{"formula": "gaseous Mo(PF3)5⁺", "case": "doublet, cation of: pentakis(trifluorophosphine)molybdenum", "xc": "ωB97X-D3(BJ)", "shortest Mo-P distance (center to ligand) [Å]": 2.316, "longest Mo-P distance (center to ligand) [Å]": 2.425, "smallest P-Mo-P angle [degrees]": 85, "largest P-Mo-P angle [degrees]": 179}